{"formula": "non-crystalline TeO2", "case": "reaction Te-O + NH3 → Te-NH2 + H-O of one molecule with one Te-O bond, mean value for 3 representative bonds", "xc": "r²SCAN+rVV10", "remark": "barely checked against measurements; a learned potential made the glass; probably about 0.2 eV too low, to judge by coupled cluster on molecules; many such bonds gave no path; at some sites the attacked bond doesn't fully break; at some sites a higher saddle may lie on the way", "E(TS) − E(free molecule) − E(empty glass) [eV]": 1.64}
{"formula": "non-crystalline Nb2O5", "case": "reaction Nb-O + HBr → Nb-Br + H-O of one molecule with one Nb-O bond, for one representative 1.94 Å Nb–O bond, attacked Nb coordinated by 7 O, leaving O by 2 Nb, Nb–O–Nb angle 166°", "xc": "r²SCAN+rVV10", "remark": "barely checked against measurements; a learned potential made the glass; probably about 0.2 eV too low, to judge by coupled cluster on molecules; the search is unsure in glasses with a metal; the attacked bond doesn't fully break", "E(TS) − E(free molecule) − E(empty glass) [eV]": 1.06, "activation energy relative to the molecule's lowest-energy state next to the bond [eV]": 0.18}
{"formula": "OH-containing amorphous SiO2 (OH/Si molar ratio 1/6, cell composition Si36O75H6)", "case": "reaction Si-OH + H2S → Si-SH + H2O of one molecule with one Si-OH bond, mean value for 3 representative bonds", "xc": "PBE0-D3(BJ) on r²SCAN+rVV10 geometries", "remark": "barely checked against measurements; the glass is a bond-switching model; probably about 0.2 eV too low, to judge by coupled cluster on molecules; at some sites a higher saddle may lie on the way", "E(TS) − E(free molecule) − E(empty glass) [eV]": 1.50, "activation energy relative to the molecule's lowest-energy state next to the bond [eV]": 1.92}
{"formula": "OSG network (SiCOH) of composition Si32C16O48H32 whose bridging units are 25% CH2", "case": "reaction Si-C + H2S → Si-SH + H-C of one molecule with one Si-C bond, mean value for 3 representative bonds", "xc": "r²SCAN on r²SCAN+rVV10 geometries", "remark": "barely checked against measurements; the glass is a bond-switching model; probably about 0.2 eV too low, to judge by coupled cluster on molecules", "E(TS) − E(free molecule) − E(empty glass) [eV]": 2.73, "activation energy relative to the molecule's lowest-energy state next to the bond [eV]": 2.97}